Computed values

r²SCAN+rVV10 gives the reaction O-H* + Ru(EtCp)2 → O-Ru(EtCp)* + EtCpH (Ru(EtCp)2 = bis(ethylcyclopentadienyl)ruthenium) at a full inhibitor layer of butylphosphonic acid (bound by BuPO3H2 + OH* → PC4H10O3* + H2O; 4.7 per nm²), less one molecule per cell, on amorphous Ta2O5 with 4.7 OH per nm² (1.27 nm² cell) (remark: not checked against measurements; from a constrained structure, not a true saddle; one patch of a glass that a learned potential made; the reference layer relaxed to a lower form; the slab has a lower form) a transition-state level, with the zero of energy at the separated reactants of 2.20 eV, an activation barrier relative to the adsorbed state of 2.94 eV and a transition-state energy difference between the inhibited and uninhibited surfaces (inhibited − uninhibited, each at its best site) of 2.06 eV.
transition-state theory on optB88-vdW//r²SCAN+rVV10 predicts that tetrakis(ethylmethylamido)hafnium adsorbed on a full inhibitor layer of acetylacetone (enol) (bound by Hacac → C5H7O2* + ½ H2; 2.7 per nm²) on bare Cu(111) surface (1.48 nm² cell) (remark: not checked against measurements; the inhibitors move aside, over an unknown barrier; with estimated vibrations) has an Arrhenius activation energy for molecular desorption (250 °C) of 1.45 eV, a lg(k_des/s⁻¹), molecular desorption, T = 150 °C of 3.9, a lg(k_des/s⁻¹), molecular desorption, T = 250 °C of 7.2 and a lg(k_des/s⁻¹), molecular desorption, T = 350 °C of 9.4.
optB88-vdW//rev-vdW-DF2 predicts that the reaction Ru(Me-amd)2(CO)2* + O* → Ru(CH3NC(CH3)NCH2)(Me-amd)(CO)2* + OH* on Ru(10-15) (Me-amd: N,N'-dimethylacetamidinate) (remark: the same calculation in rev-vdW-DF2 missed its lab check) has a transition-state energy relative to the separately adsorbed reactants of 1.92 eV.
one-shot HSE06 on r²SCAN+rVV10 orbitals and geometries predicts that an unsupported 16-cation-layer (110) slab cleaved from ferroelectric o-Hf0.5Zr0.5O2 (Pca21) (polar axis c, Hf and Zr in alternate planes, bare) (remark: not checked against measurements; the k-mesh can miss a band edge) has an electron affinity (EA) based on the bulk conduction band edge, averaged over the top and bottom surfaces of 1.08 eV.
r²SCAN+rVV10//rev-vdW-DF2 gives H2* → 2 H* on I-precovered Ir(111) (6.8 I/nm²) (1.03 nm² cell) (remark: the same calculation in rev-vdW-DF2 missed its lab check on clean surfaces' barriers; an adsorbed state may be short-lived; getting through the layer probably has a higher barrier; no saddle was found on the path) an energy barrier of the proposed pathway from the adsorbed reactant of 0.10 eV.
PBEsol on r²SCAN geometries predicts that slip by [100] on (001) in Si2Zr (No. 63) (between atomic planes 1.83 Å apart, axes c < a < b) (remark: not checked against measurements) has an unstable stacking fault energy γ_usf with in-plane relaxation also allowed of 1392 mJ/m².
r²SCAN with semicore states gives an In atom (bonded to 5 O at 2.02 to 2.22 Å) in amorphous In-Ga mixed oxide with a molar In-to-Ga ratio of 1:1 (defect-free, quenched sample 3) (remark: such values missed their lab check, which had only other elements; a learned potential made the glass) a ¹¹⁵In nuclear quadrupole coupling constant (C_Q) of -328 MHz.
scalar-relativistic MP2 gives an isolated pair of neutral Si and V atoms (lowest electronic state found, relative to the separate atoms) (remark: not checked against measurements) an interatomic potential at 1 Å of 65.22 eV, an interatomic potential at 1.1 Å of 40.12 eV, an interatomic potential at 1.2 Å of 25.21 eV, an interatomic potential at 1.3 Å of 15.29 eV, an interatomic potential at 1.4 Å of 10.12 eV and an interatomic potential at 1.5 Å of 5.658 eV.
HSE06 gives monoclinic (P21/c) ZrO2 with La on 6.25% of the cation sites, Si on 3.12% of the cation sites and compensating vacancies on 1.56% of the O sites (stress-free, one quasi-random Zr29La2SiO63 cell) an average clamped static dielectric constant of 20.0, a smallest principal component of the clamped static dielectric tensor of 17.0, an intermediate principal static dielectric constant (strain-clamped) of 20.4 and a highest principal component of the static clamped-strain permittivity of 22.6.
scalar-relativistic ωB97M-V gives the scandium–rubidium neutral-atom pair in isolation (lowest electronic state found, relative to the separate atoms) (remark: not checked against measurements) an interatomic potential at 0.6 Å of 792.7 eV, an interatomic potential at 0.7 Å of 496.5 eV, an interatomic potential at 0.8 Å of 320.1 eV, an interatomic potential at 0.9 Å of 208.7 eV, an interatomic potential at 1 Å of 137.9 eV and an interatomic potential at 1.1 Å of 94.28 eV.
HSE06 ΔSCF on r²SCAN geometries gives an In atom (neighbours O at 2.10, 2.11, 2.12, 2.12 and 2.30 Å; nearest metal Zn at 2.93 Å) in amorphous InGaZnO4 of low density (5.53 g/cm³) (defect-free, quenched sample 7) (remark: not checked against measurements; a learned potential made the glass) an In 3d core-level shift (CLS) from the mean In binding energy in the pristine film of 0.33 eV.
BEEF-vdW + harmonic transition-state theory on rescaled rev-vdW-DF2 geometries and vibrations gives outward diffusion of B at the Al-terminated RuAl(100) surface (1.4 B atoms/nm², from its most stable site 2.15 to 4.3 Å deep to that up to 2.15 Å deep) (remark: not checked against measurements) a base-10 logarithm of the rate constant in s⁻¹ at 200 °C of 2.3, a base-10 logarithm of the rate constant in s⁻¹ at 300 °C of 4.2 and a base-10 logarithm of the rate constant in s⁻¹ at 400 °C of 5.6.
B2GP-PLYP-D3(BJ)//ωB97X-D3(BJ) gives loss of neutral SiH3 on electron ionization of gaseous (SiH3)2O to leave a rearranged SiH3O⁺ cation and 2 free electrons (remark: not checked against measurements) a thermodynamic threshold (T = 0 K) of 11.63 eV.
r²SCAN+rVV10 predicts that an I atom (bonded to Hf, and to 3 W of the surface; one of 2 alike) of intact adsorbed HfI4 on pristine W(110) (coverage 0.88 per nm²) (remark: partly dissociated, with a bond stretched by over 18%) has an I-Hf bond distance of 3.20 Å, a length of the shortest bond from iodine to surface tungsten of 2.89 Å, a maximum I–W bond distance to the substrate of 2.94 Å and a Δz above the uppermost heavy atom of the adsorbate-free surface of 2.4 Å.
ωB97M-V without VV10//ωB97X-D3(BJ) predicts that gaseous GaFI (name: fluoroiodogallium) has a permanent electric dipole moment of 2.02 D.
RPBE predicts that the bcc Nb Σ3[1-10](22-1)/(001) ATGB (remark: the same calculation in r2SCAN missed its lab check) has a GBE (grain boundary energy) of 0.724 J m-2.
r²SCAN-D4//ωB97X-D3(BJ) gives the gas-phase dissociative ionization e⁻ + SiMe(NMe2)2 → SiMe(NMe2) + NMe2⁺ + 2 e⁻ (remark: not checked against measurements; a ground state's spin is unsure; the ion is taken intact, though it has a lower isomer) a thermodynamic threshold (T = 0 K) of 10.87 eV.
CCSD(T)//ωB97X-D3(BJ) gives gaseous Mo(CO)(PH3) (name: carbonyl(phosphine)molybdenum) (remark: not checked against measurements; a large triples correction; a ground state's spin is unsure; the neutral has a lower form) an adiabatic ionization energy (AIE) of 5.78 eV.
rev-vdW-DF2//r²SCAN+rVV10 predicts that an inhibitor layer of butylphosphonic acid (bound by BuPO3H2 → PC4H10O3* + H*) on AlN(0001) with θ(NH2) = 0.75 and θ(NH3) = 0.25 per top-layer Al atom (1.00 nm² cell) (remark: r2SCAN+rVV10 missed its lab check on layers' densities and losses; the polar slab has an unscreened field; this layer may not form) has a reaction energy per molecule for raising the grafting density from 0 to 1 nm⁻² of -1.46 eV, a reaction energy per molecule for raising the grafting density from 1 to 2 nm⁻² of -1.72 eV, a reaction energy per molecule for raising the grafting density from 2 to 3 nm⁻² of -1.42 eV, a reaction energy per molecule for raising the grafting density from 3 to 4 nm⁻² of -1.51 eV and a reaction energy per molecule for raising the grafting density from 4 to 5 nm⁻² of -0.35 eV.
harmonic transition-state theory on RPBE//rev-vdW-DF2 predicts that *HfNCl2 → *HfNCl + *Cl on the Hf/N-terminated HfN(100) facet (remark: the program warned about an electronic state) has a log10 of the forward rate constant in s⁻¹ at 200 °C of 2.4, a log10 of the forward rate constant in s⁻¹ at 300 °C of 4.2, a log10 of the forward rate constant in s⁻¹ at 400 °C of 5.5 and a log10 of the backward rate constant in site⁻¹ s⁻¹ at 300 °C and unit coverages of 5.7.
r²SCAN+rVV10 gives W_Hf defect in a free-standing 1T-HfS2 monolayer (remark: such values missed their lab check) a (0/-1) charge transition level above the VBM of 1.12 eV, a (0/-1) charge transition level below the CBM of 0.51 eV and a (0/-1) charge transition level relative to the vacuum level of -5.59 eV.
r2SCAN gives an O atom (bonded to 3 In and 1 Zn; to 3 In without the defect; 3.63 Å from the defect) at an O vacancy holding one H (charge +1; as H on metal; the missing O was bonded to 2 In, 1 Ga and 1 Zn; nearest metals Ga at 2.0 Å, In at 2.3 Å, In at 2.5 Å, Zn at 2.5 Å and In at 3.4 Å) in a-InGaZnO (In:Ga:Zn = 5:1:3) (remark: such values missed their lab check; a learned potential made the glass; the sign means little, as η is near 1) a C_Q (e²qQ/h) of ¹⁷O of 2.34 MHz and a quadrupolar asymmetry of 0.98.
r²SCAN+rVV10 gives a shorted capacitor of polar (Pca21) Hf0.5Zr0.5O2 (001) between Ti-ended TiN(111) electrodes (8 cation planes thick, ordered alloy, rock-salt TiN strained to fit the film, abrupt single-domain model, polarization counted from cubic fluorite, with 1 O removed for each outermost cation at its top interface, at the bottom electrode) (remark: this method missed its lab check; a band edge is near the Fermi level in r2SCAN+rVV10, so carriers may spill into the film; includes any change in the interface's bonding) an n-type SBH difference between polarization states (away from minus toward the electrode) of 0.31 eV, an n-type SBH difference between polarization states (away from minus toward the electrode, scaled to large film thickness) of 0.37 eV and an effective screening length of 0.030 Å.
ωB97X-D3(BJ) predicts that gaseous AlMe3(NCMe)⁻ (doublet, anion of: (acetonitrile)trimethylaluminium) has a charge on the Al atom from Hirshfeld population analysis (HPA) of 0.44 e, a Hirshfeld partial charge on each Me ligand of -0.33 e, a Hirshfeld charge on the acetonitrile ligand of -0.45 e, a Hirshfeld spin on Al of 0.05, a Hirshfeld spin population per CH3 ligand of 0 and a Hirshfeld spin population on the acetonitrile ligand of 0.94.